{"compound": "RbPrTe2", "space_group": "R-3m", "method": "DFT (PBEsol)", "formation energy per atom [eV atom⁻¹]": -1.32}